First-principles data

gaseous YHCl2, name: dichlorohydridoyttrium / ωB97X-D3(BJ) / zero-point energy: 0.179 eV
reaction CHF2CF2CHF2(g) + e⁻ → CHF2CFCHF2(g) + F⁻(g), parent molecule: 1,1,2,2,3,3-hexafluoropropane / B2GP-PLYP-D3(BJ)//ωB97X-D3(BJ) (remark: not checked against measurements) / reaction threshold energy from thermochemistry at 0 K: 1.56 eV
pristine Rh(111), C atom (in C2H5Zn; bonded to 3 H and C) of reacted ZnEt2 (split into C2H5Zn (on Rh) and C2H5 (on Rh)), at a coverage of 1.01/nm² / r2SCAN ΔSCF on r2SCAN+rVV10 geometries (remark: not checked against measurements; other products may be lower; the hole is probably overscreened in this small cell; a charge-transfer final state, so the main line may lie higher) / ΔEB(C 1s) relative to C bonded to 3 H and C in ZnEt2(g), after adding the adsorbate-free surface's work function Φ: -0.94 eV / final-state (screening) part of the C 1s shift (relative to C bonded to 3 H and C in gaseous ZnEt2, after adding the adsorbate-free surface's work function): -1.65 eV
amorphous indium gallium zinc oxide with an atomic ratio of In:Ga:Zn = 2:3:1, 11 O atoms (those within 4 Å of the defect) at an O vacancy (charge 0; the missing O was bonded to 1 In, 1 Ga and 1 Zn; nearest metals Ga at 1.4 Å, Zn at 2.0 Å, In at 2.0 Å, In at 3.3 Å and Zn at 3.4 Å) / r²SCAN (remark: not checked against measurements; a learned potential made the glass) / mean initial-state ΔEB(O 1s) relative to the same atoms with no defect: 0.01 eV
gas-phase reaction SiCl2(CH3)2 → SiClCH3 + CH3Cl / r2SCAN+rVV10//PBE0-D3(BJ) (remark: not checked against measurements) / reaction enthalpy at 298 K: 386.5 kJ mol⁻¹
amorphous indium gallium zinc oxide with an atomic ratio of In:Ga:Zn = 3:1:2, O atom (bonded to 1 In and 3 Zn; 2.71 Å from the defect) at an O vacancy (charge +2; the missing O was bonded to 1 In and 2 Zn; nearest metals Zn at 2.2 Å, In at 2.6 Å, Zn at 2.9 Å, Zn at 3.2 Å and In at 3.2 Å) / HSE06 on r2SCAN geometries (remark: such values missed their lab check; a learned potential made the glass) / C_Q (e²qQ/h) of ¹⁷O: -2.21 MHz
α-Al2O3 (R-3c), Ru substitutional on Al, total magnetic moment 2 μB for q = +1 and 1 μB for q = 0 / DD-r2SCAN (remark: such barriers missed their lab check, and real ones can be far lower) / Marcus barrier for hole capture in charge state 0: 1.51 eV
clean Si-Co-Si trilayer-terminated CoSi2(111), O atom (bonded to N, and to Si of the surface) of intact adsorbed Co(CO)3(NO), at a coverage of 0.91/nm² / PBEsol ΔSCF on r2SCAN+rVV10 geometries (remark: its lab check passed, but had no case like this; at best metastable, as a reacted form is lower) / O 1s XPS peak position on a Fermi-referenced binding-energy scale calibrated with one measured line: 531.11 eV
Cu2O(100) with 5.6 bridging OH/nm² (model of native copper oxide), full inhibitor layer of aniline (bound by aniline + OH* → C6H6N* + H2O), 1.43 nm² surface unit cell, packing density 4.2 molecules/nm² / r2SCAN+rVV10 / average length of the N–Cu bonds anchoring the molecules to the surface: 1.89 angstrom / average total Bader charge of the largest chemisorbed fragment of a molecule: -0.51 e / change in cell dipole moment relative to the uninhibited surface, positive with the positive end outward: 0.07 e Å
Ta3N5 (amorphous), reaction Ta-N + HF → Ta-F + H-N of one molecule with one Ta-N bond, FS of the reaction at a single 2.11 Å bond chosen for low ETS, 7 N around the attacked Ta and 3 Ta around the leaving N, its other bonds at 91° and 138° to this one / r2SCAN+rVV10 (remark: a learned potential made the glass; other bonds change too; the molecule splits at another bond first; the attacked bond doesn't fully break) / Bader charge on the attacked Ta atom: 2.59 e / Bader charge of the leaving nitrogen: -1.49 e / net Bader charge on the reacting molecule's F: -0.77 e / QTAIM charge of the transferred H atom: 0.46 e
isolated slab with 5 metal-atom layers built from bulk ferroelectric Pca21 ZrO2 in the (111) orientation, polar axis: c, cell area: 46 Å², adsorbed H2O: 1 per face, H⁺ moved from positive to negative face: 1 / PBEsol on r2SCAN+rVV10 geometries (remark: not checked against measurements; sensitive to the arrangement of H) / vacuum level offset ΔE_vac (positive polar face minus negative polar face): 0.04 eV
the gas-phase reaction GeCl4 + H2O → GeCl3(OH) + HCl / transition-state theory on r2SCAN-D4//PBE0-D3(BJ) (remark: not checked against measurements; the barrier from the reactants' complex may be much higher) / log10 of the pseudo-first-order rate coefficient (s⁻¹) at 200 °C under 100 Pa of the co-reactant: -5.6 / log10 of the pseudo-first-order rate coefficient (s⁻¹) at 300 °C under 100 Pa of the co-reactant: -4.1 / log10 of the pseudo-first-order rate coefficient (s⁻¹) at 400 °C under 100 Pa of the co-reactant: -3.0
β-Si3N4 (P63/m), Si on N's site next to Si on N's site, charge 0, on the N site with 3 Si at 1.73 Å / r²SCAN (remark: such values missed their lab check) / N 1s ΔBE (initial state, defective minus perfect crystal, 6-atom average at 3.3 Å from the defect center): -0.10 eV / N 1s ΔBE (initial state, defective minus perfect crystal, 2-atom average at 4.2 Å from the defect center): 0.56 eV
amorphous TiO2 with 4.1 OH per nm², reaction OH* + aniline → NHPh* + H2O, 1.46 nm² cell, gas at 10 Pa / transition-state theory on HSE06-D3(BJ)//r2SCAN+rVV10 (remark: r2SCAN+rVV10 missed its lab check on sticking probabilities; one patch of a glass that a learned potential made) / log₁₀ of the net reaction rate per surface site (s⁻¹) at 150 °C, side reactions ignored: 1.2 / log₁₀ of the net reaction rate per surface site (s⁻¹) at 250 °C, side reactions ignored: 2.5 / log₁₀ of the net reaction rate per surface site (s⁻¹) at 350 °C, side reactions ignored: 2.0 / log₁₀ of the net reaction rate per surface site (s⁻¹) at 450 °C, side reactions ignored: 1.6
wurtzite GaN with B on 8.33% of the cation sites, (0001) film at -1% biaxial strain, one quasi-random Ga44B4N48 cell, single domain / LDA (remark: the same calculation in r2SCAN+rVV10 missed its lab check) / effective thin-film piezoelectric coefficient d33,f (substrate-clamped, along the surface normal): 1.23 pm/V
amorphous Ga-Zn oxide (Ga:Zn = 1:2), O atom (bonded to 2 Ga and 2 Zn; 3.13 Å from the defect) at interstitial H (charge -1; as H on metal; nearest metals Ga at 1.5 Å, Zn at 2.2 Å, Zn at 2.3 Å, Zn at 2.9 Å and Zn at 3.4 Å) / LAK on r2SCAN geometries (remark: such values missed their lab check; a learned potential made the glass; usually not the lowest form at this charge) / C_Q (e²qQ/h) of ¹⁷O: 2.49 MHz
aqueous conversion of [Ba(C6H5O7)(H2O)5]⁻ (distorted dodecahedral, singlet, ligand bound by 1 alcohol OH and 2 carboxyl O, protonated at coordinated alcohol O) to [Ba(C6H5O7)(H2O)6]⁻ (capped square antiprismatic, singlet, ligand bound by 1 alcohol OH and 2 carboxyl O, protonated at coordinated alcohol O), balanced by liquid water; ligand, in any protonation state: citrate / PBE0-D3(BJ)/SMD//B3LYP-D4 with no outer waters (remark: not checked against measurements) / standard free energy change ΔG° at 25 °C: 18.4 kJ mol⁻¹
H-covered Si(111) with one adatom bound to each topmost Si, etch step (*Si)GeBr3 + H2O(g) → *SiH + GeBr3(OH)(g) (H2O breaking the last Ge-Si back bond), A_cell = 1.15 nm² / transition-state theory on rev-vdW-DF2//r2SCAN+rVV10 (remark: r2SCAN+rVV10 missed its lab check on barriers) / base-10 logarithm of the reaction rate in s⁻¹ per unoccupied site, starting from the gaseous reactant at 1 Torr and 25 °C: -30.5 / base-10 logarithm of the reaction rate in s⁻¹ per unoccupied site, starting from the gaseous reactant at 1 Torr and 250 °C: -16.3 / base-10 logarithm of the reaction rate in s⁻¹ per unoccupied site, starting from the gaseous reactant at 1 Torr and 600 °C: -8.6 / decadic logarithm of the barrier-crossing rate constant in s⁻¹ from the adsorbed state at 25 °C: -24.9 / decadic logarithm of the barrier-crossing rate constant in s⁻¹ from the adsorbed state at 250 °C: -9.5
the second transition state in the aqueous cleavage of the Si-N bond of Si(NH2)3-NHSi(NH2)3 (a cluster model of silicon nitride) by acid hydrolysis with H3O⁺, 3 further explicit waters, etchant at 1 mol/L, associative path; at this point: H transfer / B3LYP-D4/C-PCM / Si–N(leaving group) distance: 1.759 angstrom / absolute value of the imaginary frequency: 752 1/cm
Al(CH3CH(CH3)O) adsorbed on Al-terminated γ-TiAl(110) / rev-vdW-DF2 / d(Al_ads–Ti_surf), shortest: 2.55 angstrom / minimum Al-Al bond length between adsorbate and surface: 2.84 angstrom / d(C–C) in the adsorbate: 1.52 angstrom / internal Al-O bond length of the adsorbate: 1.70 angstrom / internal C-O bond length of the adsorbate: 1.42 angstrom
gaseous AlMe(AsH3), name: (arsine)(methyl)aluminium / binary-encounter-Bethe (BEB) theory on Hartree-Fock orbitals with an ωB97M-V threshold (remark: not checked against measurements) / Maxwellian electron-impact ionization rate coefficient at Te = 2 eV: 1.4e-15 m³/s / Maxwellian electron-impact ionization rate coefficient at Te = 3 eV: 7e-15 m³/s / Maxwellian electron-impact ionization rate coefficient at Te = 5 eV: 3.1e-14 m³/s / Maxwellian electron-impact ionization rate coefficient at Te = 10 eV: 1.2e-13 m³/s
amorphous indium zinc oxide with an atomic In:Zn ratio of 5:1, In atom (neighbours O at 2.10, 2.12, 2.19, 2.19 and 2.29 Å; nearest metal Zn at 3.01 Å; 3.67 Å from the defect) at an O vacancy (charge +1; the missing O was bonded to 4 In; nearest metals In at 1.9 Å, In at 2.1 Å, In at 2.4 Å, In at 2.9 Å and In at 3.7 Å) / HSE06 on r2SCAN geometries (remark: not checked against measurements; a learned potential made the glass; it may ionize in a larger cell; this method's Ga and In couplings were 30 to 70% too small in two measured radicals; the isotropic part lacks core polarization; this form is never the stable one in HSE06) / ¹¹⁵In Fermi contact hyperfine coupling: 66.3 MHz / smallest-magnitude principal value of the ¹¹⁵In hyperfine tensor: 65.5 MHz / ¹¹⁵In A-tensor principal value (middle by absolute value): 65.5 MHz / ¹¹⁵In HFCC (largest-magnitude principal component): 67.8 MHz
Si3Ge:As (P-4m2, 4.17% of Si sites, [As] = 1.5×10²¹ cm⁻³), ordered alloy, periodic array of neutral dopants, site beside 2 Si and 2 Ge, at the undoped r2SCAN lattice, site symmetry mm2, no spin-orbit coupling / TASK on r2SCAN geometries (remark: not checked against measurements; another form is close in energy, and other methods may prefer it; the sampled k-points may miss some valleys) / EF relative to the CB edge (undoped host, equal number of excess electrons, jellium countercharge): 0.622 eV
the aqueous cleavage of the Si-N bond of SiH2(NH2)-NHSiH3 (a cluster model of hydrogen-rich nitride or polysilazane) by HF with H3O⁺, 3 further explicit waters, etchant at 1 mol/L, its parts already together, associative path / ωB97M-V/SMD//B3LYP-D4 (remark: this method missed its lab check) / electronic energy of the fourth saddle point (hydrogen transfer) measured from the separated-reactant limit: -147.8 kJ mol⁻¹ / ΔE(INT4, adduct) vs. separated reactants: -170.9 kJ mol⁻¹ / electronic energy change from the isolated reactants to the product complex: -188.3 kJ mol⁻¹